* half-Heusler ScNiSb (space group No. 216): r²SCAN CBM shift per unit temperature at room temperature excluding lattice expansion -0.10 meV/K, CBM ZPR (fixed lattice) -18 meV, fixed-lattice ΔE_CBM(300 K) -37 meV
* HgCd3Se4 (space group P-43m): r²SCAN CBM shift per unit temperature at room temperature excluding lattice expansion 0.02 meV/K, CBM ZPR (fixed lattice) -12 meV, fixed-lattice ΔE_CBM(300 K) -6 meV
* Ag2BeGeS4 (space group I-4): r²SCAN VBM shift per unit temperature at room temperature excluding lattice expansion 0.08 meV/K, ZPR_v at fixed lattice constants 53 meV, phonon-induced shift of the valence band top at room temperature in a fixed cell 58 meV
* wurtzite zinc(II) selenide (space group No. 186): r²SCAN CBM shift per unit temperature at room temperature excluding lattice expansion -0.19 meV/K, CBM ZPR (fixed lattice) -24 meV, fixed-lattice ΔE_CBM(300 K) -68 meV
* ZnO₂ (zinc peroxide) (space group No. 205): r²SCAN CBM shift per unit temperature at room temperature excluding lattice expansion -0.68 meV/K, CBM ZPR (fixed lattice) -749 meV, fixed-lattice ΔE_CBM(300 K) -840 meV
* spinel indium zinc sulfide: r²SCAN CBM shift per unit temperature at room temperature excluding lattice expansion -0.15 meV/K, CBM ZPR (fixed lattice) -44 meV, fixed-lattice ΔE_CBM(300 K) -74 meV
* Sc₂Se₃ (scandium(III) selenide) (space group No. 70): r²SCAN VBM shift per unit temperature at room temperature excluding lattice expansion 0.06 meV/K, ZPR_v at fixed lattice constants 34 meV, phonon-induced shift of the valence band top at room temperature in a fixed cell 44 meV
* GaAl₂As₃ (space group No. 9): r²SCAN VBM shift per unit temperature at room temperature excluding lattice expansion 0.18 meV/K, ZPR_v at fixed lattice constants 33 meV, phonon-induced shift of the valence band top at room temperature in a fixed cell 71 meV
* RuTe₂ (ruthenium ditelluride) (space group No. 205): r²SCAN VBM shift per unit temperature at room temperature excluding lattice expansion 0.40 meV/K, ZPR_v at fixed lattice constants 60 meV, phonon-induced shift of the valence band top at room temperature in a fixed cell 143 meV
* Al₂BiSb (space group No. 122): r²SCAN CBM shift per unit temperature at room temperature excluding lattice expansion -0.15 meV/K, CBM ZPR (fixed lattice) -15 meV, fixed-lattice ΔE_CBM(300 K) -49 meV
* CaO₂ (calcium peroxide) (space group No. 33): r²SCAN (remark: The zero-point shift is larger than 1.5 eV, far beyond any that we have tested, so it's doubtful) CBM shift per unit temperature at room temperature excluding lattice expansion -1.16 meV/K, CBM ZPR (fixed lattice) -1153 meV, fixed-lattice ΔE_CBM(300 K) -1303 meV
* ZnIn₂Se₃S (space group No. 1): r²SCAN VBM shift per unit temperature at room temperature excluding lattice expansion 0.25 meV/K, ZPR_v at fixed lattice constants 39 meV, phonon-induced shift of the valence band top at room temperature in a fixed cell 95 meV